DFT results

1. wurtzite gallium(III) nitride, manganese–vacancy complex (MnGa–VGa), total spin moment of 1 μB in the +2 charge state and 2 μB in the +1 charge state: DD-r2SCAN + one-dimensional multiphonon theory with HSE06 coupling (remark: the spin is unsure; may be a broken-symmetry spin state; such values missed their lab check badly, and real capture can be far faster) direct nonradiative multiphonon hole capture cross section at room temperature, initial charge state +1 1.9e-17 cm²